First-principles data

When oxygen interstitial close to the amorphous Al₂O₃/amorphous SiO₂ interface (depth 3.4 Å in amorphous Al₂O₃ measured from interface 1, bonds to 1 O and 1 Si in the +1 charge state and to 2 Si in the -2 state) is calculated with HSE06 (remark: one site in one model; a metastable level; the defect moves or rebonds away from this site; its depth differs with its charge; this method missed its lab check), the 0/-1 trap level above the valence band edge of amorphous Al₂O₃ is 2.87 eV, the depth of the (0/-1) defect level below the conduction band edge of amorphous Al₂O₃ is 2.57 eV, the 0/-1 trap level above the valence band edge of amorphous SiO₂ is 3.39 eV and the depth of the (0/-1) defect level below the conduction band edge of amorphous SiO₂ is 4.08 eV.
We ran HSE06 on arsenic on the gallium site near the interface of Al₂O₃ on cation-terminated In₀.₅Ga₀.₅As(001) (0.6 Å into the In₀.₅Ga₀.₅As from interface 1, the upper cation-terminated (001) face of In₀.₅Ga₀.₅As against Al₂O₃, site bonded to 2 As + 2 O) (remark: one site in one model; one charge is only metastable; not converged with the cell's size; this method missed its lab check) and found that its 0/-2 trap level above the valence band edge of amorphous Al₂O₃ is 3.99 eV and its depth of the (0/-2) defect level below the conduction band edge of amorphous Al₂O₃ is 1.45 eV.